Pd7Se2 [P21/c]
functional: DFT (r2SCAN)
energy of the top of the occupied d states: -0.93 eV